## K3Mo2O8 (C2/c, #15)
r2SCAN+U results
density: 3.13 g cm⁻³
signed distance to the hull of all other phases (positive above): 79 meV atom⁻¹

## Cs3Na2CuAs2 (P63/mmc)
r2SCAN+rVV10 results
density: 4.02 g cm⁻³
signed distance to the hull of all other phases (positive above): 41 meV atom⁻¹
cohesive energy E_c: 2.30 eV per atom

## Y11ThTa3TcO28 (P2, #3)
PBE0 results
density: 6.55 g cm⁻³
signed distance to the hull of all other phases (positive above): 4 meV atom⁻¹

## NiBe3 (Fm-3m)
r²SCAN results
density: 4.26 g cm⁻³
signed distance to the hull of all other phases (positive above): 36 meV atom⁻¹
cohesive energy E_c: 4.27 eV per atom
D(E_F): 0.29 per eV per atom

## Hf3O3N2 (Cmcm, #63)
r²SCAN results
density: 9.10 g cm⁻³
signed distance to the hull of all other phases (positive above): 25 meV atom⁻¹
cohesive energy E_c: 7.61 eV per atom

## B5O3N3 (P-62m, #189)
r²SCAN results
density: 2.27 g cm⁻³
signed distance to the hull of all other phases (positive above): 17 meV atom⁻¹
cohesive energy E_c: 6.79 eV per atom

## HgNb2Mo6P4Se8 (P-6m2, #187), no spin
r2SCAN+rVV10 results
density: 6.20 g cm⁻³
cohesive energy E_c: 4.83 eV per atom

## TlCa2Mo2ReO12 (I41/a)
r²SCAN results
density: 5.51 g cm⁻³
signed distance to the hull of all other phases (positive above): 40 meV atom⁻¹
cohesive energy E_c: 5.64 eV per atom

## LaNiAsO (P4/nmm)
r²SCAN results
density: 6.87 g cm⁻³
signed distance to the hull of all other phases (positive above): -70 meV atom⁻¹
cohesive energy E_c: 5.62 eV per atom
D(E_F): 0.37 per eV per atom

## Ti4Ir7Ge6 (Im-3m, #229)
r²SCAN results
density: 12.71 g cm⁻³
signed distance to the hull of all other phases (positive above): 30 meV atom⁻¹
cohesive energy E_c: 6.05 eV per atom
D(E_F): 0.27 per eV per atom

## Li2Cu2Al (R-3m, #166)
r²SCAN results
density: 4.32 g cm⁻³
signed distance to the hull of all other phases (positive above): 23 meV atom⁻¹
cohesive energy E_c: 3.05 eV per atom
D(E_F): 0.32 per eV per atom

## TaPd2 (Immm)
r²SCAN results
density: 14.03 g cm⁻³
signed distance to the hull of all other phases (positive above): -11 meV atom⁻¹
cohesive energy E_c: 5.82 eV per atom
D(E_F): 0.57 per eV per atom

## CsScTe4 (C2/m, #12)
r2SCAN+rVV10 results
density: 5.19 g cm⁻³
signed distance to the hull of all other phases (positive above): 79 meV atom⁻¹
cohesive energy E_c: 3.44 eV per atom

## MnRh3Ga4 (I4/mmm, #139)
r²SCAN results
density: 9.74 g cm⁻³
signed distance to the hull of all other phases (positive above): 92 meV atom⁻¹
cohesive energy E_c: 4.39 eV per atom
D(E_F): 0.45 per eV per atom

## TlAgF2 (Pnma), no spin
r²SCAN results
density: 8.55 g cm⁻³
cohesive energy E_c: 3.17 eV per atom

## CsScHf3N5 (C2/m, #12)
r2SCAN+rVV10 results
density: 7.22 g cm⁻³
signed distance to the hull of all other phases (positive above): 11 meV atom⁻¹
cohesive energy E_c: 6.72 eV per atom
D(E_F): 0.14 per eV per atom

## LiGaS2 (I-42d, #122)
r²SCAN results
density: 2.93 g cm⁻³
signed distance to the hull of all other phases (positive above): -103 meV atom⁻¹
cohesive energy E_c: 3.77 eV per atom
experiment: LiGaS2 (Pna21): density 2.94 g/cm³ (calculated X-ray density)

## SrCoGe2 (Cmcm, #63)
r²SCAN results
density: 6.15 g cm⁻³
signed distance to the hull of all other phases (positive above): 61 meV atom⁻¹
cohesive energy E_c: 3.95 eV per atom
D(E_F): 0.51 per eV per atom

## Mn2Ru3Si (Immm, #71)
r²SCAN results
density: 9.44 g cm⁻³
signed distance to the hull of all other phases (positive above): 3 meV atom⁻¹
cohesive energy E_c: 5.41 eV per atom
D(E_F): 0.52 per eV per atom

## Na2ScInSe4 (P2/m, #10)
r²SCAN results
density: 4.60 g cm⁻³
signed distance to the hull of all other phases (positive above): 17 meV atom⁻¹
cohesive energy E_c: 3.75 eV per atom

## HgAl2SiAs4 (I212121, #24)
r2SCAN+rVV10 results
density: 5.22 g cm⁻³
signed distance to the hull of all other phases (positive above): 46 meV atom⁻¹
cohesive energy E_c: 3.46 eV per atom

## WMn2Pt5 (Cmmm, #65)
r²SCAN results
density: 17.63 g cm⁻³
signed distance to the hull of all other phases (positive above): 117 meV atom⁻¹
cohesive energy E_c: 5.78 eV per atom
D(E_F): 0.46 per eV per atom

## Ge5As4 (C2/m)
r²SCAN results
density: 2.94 g cm⁻³
signed distance to the hull of all other phases (positive above): 17 meV atom⁻¹
cohesive energy E_c: 3.47 eV per atom

## VS2 (P31m)
r2SCAN+rVV10 results
density: 3.60 g cm⁻³
signed distance to the hull of all other phases (positive above): 24 meV atom⁻¹
cohesive energy E_c: 4.74 eV per atom

## Nb5Si3B (P63/mcm)
r²SCAN results
density: 6.99 g cm⁻³
signed distance to the hull of all other phases (positive above): -6 meV atom⁻¹
cohesive energy E_c: 6.57 eV per atom
D(E_F): 0.46 per eV per atom

## YMn2NbO6 (R3)
r²SCAN results
density: 5.25 g cm⁻³
signed distance to the hull of all other phases (positive above): 72 meV atom⁻¹
cohesive energy E_c: 6.18 eV per atom

## AgScCl4 (Cmmm, #65)
r²SCAN results
density: 3.25 g cm⁻³
signed distance to the hull of all other phases (positive above): 28 meV atom⁻¹
cohesive energy E_c: 3.83 eV per atom

## Cs2KCu44Ag6 (P-3m1, #164)
r²SCAN results
density: 6.99 g cm⁻³
signed distance to the hull of all other phases (positive above): 37 meV atom⁻¹
cohesive energy E_c: 3.56 eV per atom
D(E_F): 0.33 per eV per atom

## Ba4Sr4Bi3SbTe2 (C2, #5)
r2SCAN+rVV10 results
density: 5.81 g cm⁻³
signed distance to the hull of all other phases (positive above): 13 meV atom⁻¹
cohesive energy E_c: 3.75 eV per atom

## ZrRh3Au2 (P-3m1, #164)
r²SCAN results
density: 13.74 g cm⁻³
signed distance to the hull of all other phases (positive above): 29 meV atom⁻¹
cohesive energy E_c: 5.27 eV per atom
D(E_F): 0.53 per eV per atom

## Rh2NbSn (I4/mmm, #139)
r²SCAN results
density: 10.75 g cm⁻³
signed distance to the hull of all other phases (positive above): 65 meV atom⁻¹
cohesive energy E_c: 5.64 eV per atom
D(E_F): 0.56 per eV per atom

## CaGeAs (P21/c, #14)
r2SCAN+rVV10 results
density: 4.30 g cm⁻³
signed distance to the hull of all other phases (positive above): 88 meV atom⁻¹
cohesive energy E_c: 3.89 eV per atom
D(E_F): 0.20 per eV per atom